Computed values

When Zn substituting for Mg in MgPd4In3 in I4/mmm (1 in 4) is calculated with r²SCAN, the electronic density of states near the Fermi level (within about 0.4 eV) is 0.326 states/eV per atom. We ran r²SCAN on ordered CoNi3Si0.5Ge1.5 in Pm and found that its electronic density of states near the Fermi level (within about 0.4 eV) is 0.582 states/eV per atom. When a neutral Sc-on-Mg antisite (next to 8 Mg and 4 Sc) in Mg5Sc4 in I4/mmm (calculated in a cell of 27 atoms) is calculated with HISS (remark: doubtful: the average over energy may be far from the value at the Fermi level itself, and can even change the other way), the electronic density of states near the Fermi level (within about 0.4 eV) is 0.681 states/eV per atom. When a neutral B vacancy (9-fold site) in W3CoB3 in Cmcm (42-atom cell) is calculated with HSE, the electronic density of states near the Fermi level (within about 0.4 eV) is 0.336 states/eV per atom. We ran r2SCAN+rVV10 on substitutional Li on the Al site in B2 PdAl (1 in every 16 substituted) and found that its electronic density of states near the Fermi level (within about 0.4 eV) is 0.307 states/eV per atom. We ran HISS on W substituting for Mo (site 2 of 3) in TiMo3Ga2C2 in P3m1 (1 in 12) and found that its electronic density of states near the Fermi level (within about 0.4 eV) is 0.319 states/eV per atom. When Bi substituting for In (site 3 of 3) in Pt3In2 in P63/mmc (1 in 16) is calculated with HSEsol, the electronic density of states near the Fermi level (within about 0.4 eV) is 0.191 states/eV per atom. We ran GGA-PBEsol on Ti6C3SO in C2 and found that its electronic density of states near the Fermi level (within about 0.4 eV) is 0.428 states/eV per atom, its maximum zone-centre vibrational frequency of the computational cell is 681.3 cm⁻¹ and its mixing energy relative to Ti6C3O2 and Ti6C3S2 in the C2/m structure is 58.39 meV atom⁻¹.